{"compound": "In2O3 (Ia-3) at a substitutional Nb doping level of 1.9×10²¹/cm³ (6.25% of In positions)", "system": "ordered array of neutral impurities, 6 nearest-neighbor O, pure host's r2SCAN lattice, local symmetry 2, spin-orbit coupling neglected", "method": "LAK on r2SCAN geometries", "remark": "not checked against measurements; another form is close in energy, and other methods may prefer it; one dopant per cell can't show mixed charge states", "number of free electrons per dopant": 1}
{"compound": "InP (F-43m) with Te replacing 3.7% of the P atoms (7.3×10²⁰ cm⁻³)", "system": "neutral dopant repeated periodically, cell clamped at the dopant-free r2SCAN+rVV10 lattice, SO coupling ignored", "method": "LAK on r2SCAN geometries", "remark": "not checked against measurements", "number of free electrons per dopant": 1}
{"compound": "4H-SiC (space group P6₃mc) in which As replaces 2.08% of the C atoms (1.0×10²¹ cm⁻³)", "system": "neutral dopant in a periodic supercell, hexagonal site with 4 Si neighbors, undoped r2SCAN lattice parameters, 3m site symmetry, without SOC", "method": "LAK on r2SCAN geometries", "remark": "not checked against measurements; another form is close in energy, and other methods may prefer it", "number of free electrons per dopant": 1}
{"compound": "silicon-doped R3m InGaZnO4 with a dopant concentration of 3.1×10²¹ cm⁻³ (25% of the zinc sites)", "system": "Ga/Zn layer-ordered crystal, periodic neutral dopants, pristine r2SCAN cell, no SOC", "method": "LAK on r2SCAN geometries", "remark": "not checked against measurements", "number of free electrons per dopant": 2}
{"compound": "F-doped SnO2 (P42/mnm, 1.56% of O sites substituted, 8.6×10²⁰ cm⁻³)", "system": "periodic dopants in charge state q = 0, undoped lattice parameters from r2SCAN, w/o SOC", "method": "TASK on r2SCAN geometries", "remark": "not checked against measurements", "number of free electrons per dopant": 1}
{"compound": "zinc-blende SiC (3C, F-43m) with 6.25% Te substitution on the Si sublattice (3.0×10²¹ dopants/cm³)", "system": "periodic dopants in charge state q = 0, undoped lattice parameters from r2SCAN, w/o SOC", "method": "r2SCAN", "remark": "not checked against measurements", "number of free electrons per dopant": 2}
{"compound": "Bi-doped Si (Fd-3m, 2.3×10²⁰ cm⁻³, 0.463 at.% substitutional Bi)", "system": "periodic dopants in charge state q = 0, undoped lattice parameters from r2SCAN, w/o SOC", "method": "TASK on r2SCAN geometries", "remark": "not checked against measurements", "number of free electrons per dopant": 1}
{"compound": "InAs (F-43m) with 6.25% of the In atoms replaced by Si (1.1×10²¹ cm⁻³)", "system": "neutral dopant repeated periodically, cell clamped at the dopant-free r2SCAN+rVV10 lattice, SO coupling ignored", "method": "r2SCAN", "remark": "not checked against measurements", "number of free electrons per dopant": 1}
{"compound": "Cl-doped SnO2 (P42/mnm, 1.56% of O sites substituted, 8.6×10²⁰ cm⁻³)", "system": "neutral dopants in a periodic supercell, undoped r2SCAN lattice parameters, C_2v site symmetry, without SOC", "method": "r2SCAN", "remark": "not checked against measurements; another form is close in energy, and other methods may prefer it", "number of free electrons per dopant": 1}
{"compound": "4H-SiC (P63mc) with Sb on 2.08% of the Si sites (1.0×10²¹ cm⁻³)", "system": "periodic array of neutral dopants, site beside 4 C (hexagonal), at the undoped r2SCAN lattice, site symmetry 3m, no spin-orbit coupling", "method": "LAK on r2SCAN geometries", "remark": "not checked against measurements; another form is close in energy, and other methods may prefer it", "number of free electrons per dopant": 1}
{"compound": "zinc-blende SiC (3C, F-43m) with 3.7% P substitution on the Si sublattice (1.8×10²¹ dopants/cm³)", "system": "periodic dopants in charge state q = 0, undoped lattice parameters from r2SCAN, w/o SOC", "method": "r2SCAN", "remark": "not checked against measurements", "number of free electrons per dopant": 1}
{"compound": "β-Ga2O3 (C2/m) with Hf on 2.5% of the Ga sites (9.5×10²⁰ cm⁻³)", "system": "periodic array of neutral dopants, site beside 6 O, at the undoped r2SCAN lattice, no spin-orbit coupling", "method": "LAK on r2SCAN geometries", "remark": "not checked against measurements", "number of free electrons per dopant": 1}
{"compound": "3C-SiC:P (F-43m, 1.56% of C sites, [P] = 7.6×10²⁰ cm⁻³)", "system": "periodic dopants in charge state q = 0, undoped lattice parameters from r2SCAN, w/o SOC", "method": "LAK on r2SCAN geometries", "remark": "not checked against measurements", "number of free electrons per dopant": 1}
{"compound": "β-Ga2O3 (C2/m) with substitutional Zr_Ga at a concentration of 1.6×10²¹ cm⁻³ (4.17% of Ga sites)", "system": "uncharged dopants in a regular array, each next to 6 oxygen atoms, r2SCAN lattice as before doping, mirror-only site symmetry, SOC ignored", "method": "LAK on r2SCAN geometries", "remark": "not checked against measurements", "number of free electrons per dopant": 1}
{"compound": "β-Ga2O3 (C2/m) with substitutional Sn_Ga at a concentration of 1.6×10²¹ cm⁻³ (4.17% of Ga sites)", "system": "uncharged dopants in a regular array, each next to 6 oxygen atoms, r2SCAN lattice as before doping, mirror-only site symmetry, SOC ignored", "method": "HSE06 on r2SCAN geometries", "remark": "not checked against measurements", "number of free electrons per dopant": 1, "computed band gap of the undoped host [eV]": 4.149}
{"compound": "3C-SiC (F-43m) with N on 6.25% of the C sites (3.0×10²¹ cm⁻³)", "system": "periodic array of neutral dopants, at the undoped r2SCAN lattice, no spin-orbit coupling", "method": "TASK on r2SCAN geometries", "remark": "not checked against measurements", "number of free electrons per dopant": 1}